r²SCAN ΔSCF predicts that an Al atom (bonded to 8 Ti at 2.69 to 3.12 Å, 1 Hf at 2.79 Å and 1 La at 3.18 Å; bonded to the added La; in the electrode's outer plane) at La on Hf's site (2.7 Å into the amorphous HfO2 from the electrode's outer plane) in a stack of Ti3AlC(001)/amorphous HfO2/Ti3AlC(001) (remark: atoms' shifts narrowly missed their lab check; one small model of the interface; the stack's own moments are left out) has a Fermi-level-referenced Al 2p binding energy (calibrated with one measured line) of 71.57 eV.
LAK ΔSCF on r²SCAN geometries gives an Al atom (bonded to 4 O at 1.75 to 1.88 Å and 1 H at 1.80 Å; bonded to the added H; 2.8 Å into the amorphous Al2O3 from the electrode's outer plane) at H on O's site (1.5 Å into the amorphous Al2O3 from the electrode's outer plane) in a stack of W(110)/a-Al2O3/W(110) stack with 6.2 extra O atoms per nm² (remark: atoms' shifts narrowly missed their lab check; one small model of the interface; the stack has a lower, rebuilt form; includes a wider rearrangement of the stack; atoms move off their sites; the oxide's binding energies are probably too high) a Fermi-level-referenced Al 2p binding energy (calibrated with one measured line) of 74.76 eV.
r²SCAN ΔSCF predicts that an Al atom (bonded to 3 O at 1.85 to 1.90 Å and 1 Ta at 2.71 Å; 2.4 Å into the amorphous Al2O3 from the electrode's outer plane) in a stack of TaN(001)/amorphous Al2O3/TaN(001) (remark: atoms' shifts narrowly missed their lab check; one small model of the interface; the stack has a lower, rebuilt form; the oxide's binding energies are probably too high) has a Fermi-level-referenced Al 2p binding energy (calibrated with one measured line) of 74.72 eV.